With r²SCAN, we obtain for Mg on In's site next to Mg on In's site in bixbyite In2O3 in Ia-3 (charge 0, on the In site with 6 O at 2.13 to 2.23 Å) an atoms-in-molecules (AIM) charge of one indium atom 3.0 Å from the defect's center of 1.92 e, an atoms-in-molecules (AIM) charge of one oxygen atom 3.1 Å from the defect's center of -0.77 e, an atoms-in-molecules (AIM) charge of one oxygen atom 3.5 Å from the defect's center of -1.35 e, an atoms-in-molecules (AIM) charge of one oxygen atom 3.8 Å from the defect's center of -1.33 e, an atoms-in-molecules (AIM) charge of one indium atom 4.3 Å from the defect's center of 1.93 e and an atoms-in-molecules (AIM) charge of one indium atom 4.4 Å from the defect's center of 1.92 e.
Calculations on mercury on the gallium site in CuAu-I ordered In0.5Ga0.5As (In and Ga in alternate (001) planes (the real alloy is mostly random), charge -1, atom: In with 4 As at 2.59 to 2.64 Å, 4.2 Å from the defect) with r²SCAN yield a ground-state q_Bader(In) of 0.70 e and an In Bader charge variation ΔQ with respect to the perfect lattice of -0.01 e.
With r²SCAN on r²SCAN+rVV10 geometries, we obtain for a surface In atom (bonded to 3 P, and to N of the adsorbate; 0.4 Å below the adsorbate-free surface's top heavy atom) beside intact adsorbed pyridine on pristine InP(110) (adsorbate coverage of 0.68 per nm²) a ground-state partial charge on In from Bader analysis of 1.00 e and a final-state partial charge on In from Bader analysis, including the charge of the core hole of 1.17 e.